{"compound": "Nb4Zn3", "space_group": "P6/mmm, no. 191", "method": "PBEsol", "softest optical mode frequency at q = 0 (negative if unstable) [cm-1]": 131.8}
{"compound": "NaScS2", "space_group": "R-3m", "system": "+3% uniaxial strain along [11-20]", "method": "PBEsol", "softest optical mode frequency at q = 0 (negative if unstable) [cm-1]": 137.8, "relative permittivity εr (electronic contribution, averaged over directions)": 6.241, "orientationally averaged refractive index in the long-wavelength limit": 2.498}
{"compound": "InAlO3", "space_group": "R3c, no. 161", "system": "(0001) in-plane biaxial strain of -0.5%", "method": "r²SCAN", "softest optical mode frequency at q = 0 (negative if unstable) [cm-1]": 152.5, "relative permittivity εr (electronic contribution, averaged over directions)": 3.826, "orientationally averaged refractive index in the long-wavelength limit": 1.956, "optical birefringence (extraordinary minus ordinary)": -0.057}
{"compound": "MgZnS2", "space_group": "P-4m2", "system": "+1.5% biaxial strain in the (001) plane, other dimensions held", "method": "vdW-DF3-opt2", "softest optical mode frequency at q = 0 (negative if unstable) [cm-1]": 105.8}